## rhombohedral lanthanum oxyfluoride, T = 600 K
r2SCAN results
lattice thermal conductivity within one 100 nm grain (a): 3.2 W/(m K)
lattice thermal conductivity within one 100 nm grain (b): 3.2 W/(m K)
lattice thermal conductivity within one 100 nm grain (c): 2.0 W/(m K)

## rhombohedral Ca3Ni3PdO8 (space group No. 166), T = 600 K
r2SCAN+U results
lattice thermal conductivity within one 100 nm grain (a): 3.6 W/(m K)
lattice thermal conductivity within one 100 nm grain (b): 3.6 W/(m K)
lattice thermal conductivity within one 100 nm grain (c): 3.4 W/(m K)

## wurtzite-derived cadmium germanium nitride, T = 600 K
r2SCAN results
lattice thermal conductivity within one 100 nm grain (a): 4.2 W/(m K)
lattice thermal conductivity within one 100 nm grain (b): 4.9 W/(m K)
lattice thermal conductivity within one 100 nm grain (c): 4.7 W/(m K)

## 2H-silicon, T = 300 K
r2SCAN results
lattice thermal conductivity within one 100 nm grain (a): 41 W/(m K)
lattice thermal conductivity within one 100 nm grain (b): 41 W/(m K)
lattice thermal conductivity within one 100 nm grain (c): 36 W/(m K)